First-principles data

## Zr2CTe in R3m, #160
r²SCAN results
ε′(633 nm): 4.4
dielectric loss factor ε″ at 633 nm wavelength: 14

## Ga5RhSc in P4/mmm, #123
r²SCAN results
ε′(633 nm): 1.2
dielectric loss factor ε″ at 633 nm wavelength: 24

## Y8GeSi3Te4 in R-3m
r²SCAN+rVV10 results
ε′(633 nm): 5.7
dielectric loss factor ε″ at 633 nm wavelength: 11

## Pd3Sn2Sb in Cmcm
r²SCAN results
ε′(633 nm): -12
dielectric loss factor ε″ at 633 nm wavelength: 15

## AlPd2La5 in I4/mcm, #140
r²SCAN results
ε′(633 nm): -8.7
dielectric loss factor ε″ at 633 nm wavelength: 18

## Zr5CSb3 in P63/mcm, #193
r²SCAN results
ε′(633 nm): 5.3
dielectric loss factor ε″ at 633 nm wavelength: 22

## Cr4RhPd in F-43m
r²SCAN results
ε′(633 nm): 3.3
dielectric loss factor ε″ at 633 nm wavelength: 29

## BiSr2Te in Cmcm, #63
r²SCAN+rVV10 results
ε′(633 nm): 8.0
dielectric loss factor ε″ at 633 nm wavelength: 6.8

## Ni3Sc2Si5 in Cmc21, #36
r²SCAN results
ε′(633 nm): 12
dielectric loss factor ε″ at 633 nm wavelength: 25

## AuCu4Si in Imma, #74
r²SCAN results
ε′(633 nm): -16
dielectric loss factor ε″ at 633 nm wavelength: 12

## PdRu2V in P4/mmm, #123
r²SCAN results
ε′(633 nm): -11
dielectric loss factor ε″ at 633 nm wavelength: 54

## RuMn2Cr in P4/mmm, #123
r²SCAN results
ε′(633 nm): 7.4
dielectric loss factor ε″ at 633 nm wavelength: 18

## BaAgAu2Sn in I-4m2
r²SCAN results
ε′(633 nm): -9.7
dielectric loss factor ε″ at 633 nm wavelength: 17

## Ba6Au5Ge in Cmmm
r²SCAN results
ε′(633 nm): -4.6
dielectric loss factor ε″ at 633 nm wavelength: 7.0

## CuLa2 in Cmcm, #63
r²SCAN results
ε′(633 nm): -13
dielectric loss factor ε″ at 633 nm wavelength: 21

## BaMg3Zn in P63/mmc
r²SCAN results
ε′(633 nm): -7.1
dielectric loss factor ε″ at 633 nm wavelength: 18

## BiMg5Y6 in Immm, #71
r²SCAN results
ε′(633 nm): -3.6
dielectric loss factor ε″ at 633 nm wavelength: 20

## Pt3Co3Ti2 in Pmmm, #47
r²SCAN results
ε′(633 nm): 10
dielectric loss factor ε″ at 633 nm wavelength: 54

## Pd5Zn2As in Pbam
r²SCAN results
ε′(633 nm): -5.9
dielectric loss factor ε″ at 633 nm wavelength: 21

## BiTlRbCs in Imm2, #44
r²SCAN+rVV10 results
ε′(633 nm): 5.4
dielectric loss factor ε″ at 633 nm wavelength: 6.5

## Ru7W in P-6m2, #187
r²SCAN results
ε′(633 nm): -1.1
dielectric loss factor ε″ at 633 nm wavelength: 49

## LaNiCuAl2 in P4/nmm
r²SCAN results
ε′(633 nm): -5.6
dielectric loss factor ε″ at 633 nm wavelength: 13

## Sn8NiCa4 in Pmm2, #25
r²SCAN results
ε′(633 nm): -12
dielectric loss factor ε″ at 633 nm wavelength: 12

## ZrCo4Sn in F-43m
r²SCAN results
ε′(633 nm): -4.9
dielectric loss factor ε″ at 633 nm wavelength: 34

## Na2Sr2Zn in I4/mmm
r²SCAN results
ε′(633 nm): -9.1
dielectric loss factor ε″ at 633 nm wavelength: 4.3

## Ga5CuCa6 in Cmmm, #65
r²SCAN results
ε′(633 nm): -9.0
dielectric loss factor ε″ at 633 nm wavelength: 11

## Ga8Ag3Er3 in Immm, #71
r²SCAN results
ε′(633 nm): 2.4
dielectric loss factor ε″ at 633 nm wavelength: 34

## Am2YO6 in Immm, #71
r²SCAN results
ε′(633 nm): 2.0
dielectric loss factor ε″ at 633 nm wavelength: 2.9

## Ni2Y3Si2 in Immm, #71
r²SCAN results
ε′(633 nm): -3.8
dielectric loss factor ε″ at 633 nm wavelength: 14

## ScCu4Zn in F-43m
r²SCAN results
ε′(633 nm): -11
dielectric loss factor ε″ at 633 nm wavelength: 21

## ScTiAl2 in P4/mmm
r²SCAN results
ε′(633 nm): 0.82
dielectric loss factor ε″ at 633 nm wavelength: 20

## In2Pd4YSr in P-6m2, #187
r²SCAN results
ε′(633 nm): -5.0
dielectric loss factor ε″ at 633 nm wavelength: 9.7